Calculated properties

trigonal Ba₃FeBi₂O₉ (barium iron bismuth oxide) [P-3m1, No. 164]
functional: DFT-r2SCAN
lowest optical phonon frequency at Γ (imaginary shown as negative): 73.43 cm⁻¹

anti-CdI2-type dititanium oxide
functional: DFT-HSE06
ΔH_f: -1.90 eV/atom

orthorhombic TaWMo₂P₄ (tantalum tungsten molybdenum phosphide) [Fmm2, No. 42]
functional: PBEsol+DMFT
largest screened d-shell local moment in the paramagnetic phase: 0.082 μB
max. d-shell μ_inst: 1.719 μB
m*/m_band: 1.042

tetragonal intermetallic Ta₃Pt₄ [I4/mmm, No. 139]
functional: DFT-r2SCAN
ΔH_f: -0.73 eV/atom

CaLaIr [I4mm], on the lattice of CaLaNi
functional: DFT-r2SCAN
remark: doubtful
DOS within ~0.2 eV of E_F: 0.620 states/eV per atom
average v_F: 2.313 10⁵ m/s

rhombohedral Sr₂BiTaO₆ (strontium bismuth tantalum oxide) [R-3, No. 148]
functional: SevenNet-0 (machine-learned potential)
shear modulus (VRH average): 45.34 GPa
Young's modulus (Voigt–Reuss–Hill average): 121.7 GPa
elastic stiffness constant C11: 219.8 GPa
elastic stiffness constant C12: 116.8 GPa
elastic stiffness constant C13: 83.22 GPa
elastic stiffness constant C33: 170.2 GPa

tetragonal YInSc₂Te₂ (yttrium indium scandium telluride) [P4mm, No. 99]
functional: DFT-PBEsol
DOS within ~0.2 eV of E_F: 1.007 states/eV per atom

Li4HfS4 [I-42m]
functional: PBEsol+SOC
Debye characteristic temperature from elastic data: 260.2 K

Ba4FeCoO6 [C2/m]
functional: DFT-r2SCAN
average bond length from Fe to its 4 closest atoms: 1.982 Å
average bond length from Co to its 4 closest atoms: 1.950 Å

orthorhombic intermetallic HfCuGa [Immm, No. 71]
functional: DFT-r2SCAN
DOS within ~0.2 eV of E_F: 0.581 states/eV per atom
isotropically averaged Drude plasma energy: 4.493 eV
directionally averaged resistivity–mean free path product: 12.45 10⁻¹⁶ Ω m²

cubic cuprous nitride, under biaxial strain of +0.75% in the (001) plane
functional: LAK
computed lowest direct bandgap: 1.194 eV
observed: Cu3N (Pm-3m): smallest direct gap 1.77 eV (direct Tauc gap, N-rich film sputtered in N2+Ar at 3.5 Pa, surface oxidised, transmission)

Sc4As3S [Cmmm], -1% biaxial strain in the (001) plane
functional: DFT-PBEsol
DOS within ~0.2 eV of E_F: 0.232 states/eV per atom
strain energy E_s: 2.441 meV/atom
mean in-plane normal stress in the tension-positive convention: -2.061 GPa

tetragonal thallium(III) phosphate [I-4, No. 82]
functional: DFT-PBEsol
density: 4.809 g/cc
average nearest-neighbor distance ⟨d_NN⟩: 1.651 Å
lattice constant a: 5.393 Å
c-axis lattice parameter: 7.108 Å
mean distance d_avg of the 4 nearest atoms from the Tl site: 2.137 Å

Na2YKI5Br [P1], on the lattice of Na2YAgI5Br
functional: DFT-r2SCAN
remark: without LO-TO splitting
top zone-centre optical mode: 189 cm⁻¹

15R-silicon carbide
functional: DFT-HSE06
computed E_g: 2.86 eV
observed: band gap 3.0 eV (15R, indirect)

ZrMoNiSi3 [Amm2], on the lattice of ZrHfNiSi3
functional: DFT-r2SCAN
remark: without LO-TO splitting
top zone-centre optical mode: 374 cm⁻¹

cubic FeGaGe (iron gallium germanide) [F-43m, No. 216]
functional: DFT (LDA)
ΔH_f: -0.07 eV/atom

rhombohedral Cu₂SnSb (copper tin antimonide) [R-3m, No. 166], using the Au₂SnSb cell parameters
functional: BEEF-vdW
remark: without LO-TO splitting
top zone-centre optical mode: 95 cm⁻¹

tetragonal NaCd₂GaO₄ (sodium cadmium gallium oxide) [I-42m, No. 121]
functional: MACE-MPA-0 (machine-learned potential)
volume per atom: 15.3 Å³/atom

trigonal ordered HgS₀.₂₅Te₀.₇₅ [P3m1, No. 156]
functional: DFT-r2SCAN
remark: without LO-TO splitting
top zone-centre optical mode: 238 cm⁻¹

tetragonal ordered Mg₀.₂₅Cd₀.₂₅Hg₀.₅S [I-42m, No. 121]
functional: DFT-HSE06
lattice constant a: 5.862 Å
c-axis lattice parameter: 11.62 Å
density: 5.539 g/cc
average nearest-neighbor distance ⟨d_NN⟩: 2.494 Å

orthorhombic ordered Nb₀.₅Ta₀.₅WSi [Fmm2, No. 42]
functional: DFT-PBEsol
lowest optical phonon frequency at Γ (imaginary shown as negative): 104.9 cm⁻¹
total EPC strength λ: 0.732
mean free path l_e of conduction electrons at room temperature: 2.627 nm

monoclinic PbB₂Se₃S [C2, No. 5]
functional: DFT-PBEsol
ε(0): 28.7

ZrO2 [P42/nmc], +4.5% shear strain between [100] and [001]
functional: DFT-r2SCAN
strain energy E_s: 1.898 meV/atom
τ: 1.145 GPa

hexagonal copper aluminum sulfide [P6₃/mmc, No. 194], +2.4% strain applied along the [11-20] axis
functional: vdW-DF-C09
strain energy E_s: 3.253 meV/atom
uniaxial stress (tension positive): 2.302 GPa

Pt3ZnGa2 [P4/mmm]
functional: PET-OMat-S (machine-learned potential)
bulk modulus B: 165 GPa

tetragonal intermetallic Y₂RuNi [P4/mmm, No. 123]
functional: MACE-MPA-0 (machine-learned potential)
remark: without LO-TO splitting
top zone-centre optical mode: 189 cm⁻¹

La2AgF8 [C2/m]
functional: mBEEF
DOS within ~0.4 eV of E_F: 0.248 states/eV per atom

trigonal ordered ZnS₀.₅Se₀.₂₅Te₀.₂₅ [P3m1, No. 156]
functional: DFT-r2SCAN
volume per atom: 22.5 Å³/atom

rhombohedral Sc₆InYN₈ (scandium indium yttrium nitride) [R3m, No. 160]
functional: DFT-r2SCAN
density: 5.092 g/cc
average nearest-neighbor distance ⟨d_NN⟩: 2.273 Å
lattice constant a: 3.237 Å
c-axis lattice parameter: 63.13 Å
mean distance d_avg of the 6 nearest atoms from the Y site: 2.370 Å

monoclinic RbNaMgO₂ (rubidium sodium magnesium oxide) [C2/c, No. 15]
functional: MACE-MPA-0 (machine-learned potential)
bulk modulus B: 50 GPa

tetragonal lithium aluminum disulfide [I-42d, No. 122]
functional: DFT-HSE06
computed lowest direct bandgap: 4.587 eV